DFT results

Sc6TeO12 in R-3, #148, titanium dopant on a scandium site, site fraction 1/12
functional: DFT-HSE06
unit-cell edge length a: 9.289 angstrom
unit cell dimension c: 8.673 angstrom
average distance from the dopant site to its 6 nearest neighbors: 1.990 angstrom
per-atom volume change ΔV/V0: -0.094 %

TiTa4Mo5 in P4/mmm, (110) surface, 4.5 Å film
functional: DFT-HSE06
remark: doubtful
average DOS within approximately ±0.2 eV of the Fermi level: 1.008 states/eV per atom

Ti3Pt2PdZn2Al in Amm2, #38, manganese dopant on a titanium site (site 1 of 2), dopant: Mn, 11.1%
functional: DFT-r2SCAN
spin polarisation in the vicinity of the Fermi level: 0.18 %
cell spin magnetic moment: 0.512 Bohr magnetons
maximum site-projected spin moment: 4.053 Bohr magnetons

Sc6Al2CN in I4/mmm, #139, cobalt dopant on an aluminum site, site fraction 1/6
functional: DFT-r2SCAN
energy of substitution: 2.13 eV

Ti3Pd5 in P4/mmm, #123, hafnium dopant on a titanium site (next to 9 Pd and 5 Ti), site fraction 1/12
functional: r2SCAN-L
average DOS within approximately ±0.4 eV of the Fermi level: 0.740 states/eV per atom

In5CN4 in I4/m
functional: DFT (LDA)
remark: doubtful: it includes the strain energy of another functional's geometry
formation energy: 0.32 eV per atom

Ni3CuAl2 in P4/mmm, #123, (110) surface, t_film = 6.1 Å
functional: DFT-PBEsol
average DOS within approximately ±0.2 eV of the Fermi level: 0.452 states/eV per atom

Mg2SnSiP4 in I-4, #82
functional: DFT-r2SCAN
calculated band gap: 1.97 eV

perovskite strontium hafnium sulfide, (100) surface, t_film = 7.0 Å
functional: PET-OMat-S+D3(BJ) (machine-learned potential)
surface energy σ: 0.78 J/m2

PtSbSe in P3m1, #156, (11-20) surface, t_film = 7.8 Å
functional: BEEF-vdW
work function Φ: 4.85 eV

Pd2Bi in P-62m, #189, (10-10) surface, t_film = 13.3 Å
functional: r2SCAN+SOC
remark: doubtful: it includes the strain energy of another functional's geometry
surface energy σ: 0.81 J/m2

Ti3Mo4RuN8 in Cm, #8, neutral nitrogen vacancy defect (site 6 of 8), supercell size: 32 atoms
functional: DFT-PBEsol
average DOS within approximately ±0.4 eV of the Fermi level: 0.357 states/eV per atom